At the DFT (r2SCAN) level, Co2Ni in P-3m1 shows a bulk modulus K of 225 GPa.
According to DFT (r2SCAN), YZr2Zn9 in No. 166 has a bulk modulus K of 103 GPa.
According to DFT (r2SCAN), BaSr5O6 in No. 12 has a bulk modulus K of 90 GPa.
According to r2SCAN+U, monoclinic FeNbO4 in No. 13 has a bulk modulus K of 202 GPa.
According to DFT (r2SCAN), Sr4Pt9Al13 in No. 187 has a bulk modulus K of 113 GPa.
At the DFT (r2SCAN) level, YbAu in No. 62 shows a bulk modulus K of 68 GPa.
According to DFT (r2SCAN), Y4Mg5Ni2 in No. 10 has a bulk modulus K of 46 GPa.
According to r2SCAN+rVV10, SrCaAg2Bi2 in P3m1 has a bulk modulus K of 47 GPa.
According to DFT (r2SCAN), CaLa2Y in R-3m has a bulk modulus K of 24 GPa.
At the DFT (r2SCAN) level, Li7Nb12O24 in No. 2 shows a bulk modulus K of 124 GPa.
At the DFT (r2SCAN) level, CuGaCl4 in P-42c shows a bulk modulus K of 14 GPa.
According to r2SCAN+U, Rb2CoO3 in No. 64 has a bulk modulus K of 37 GPa.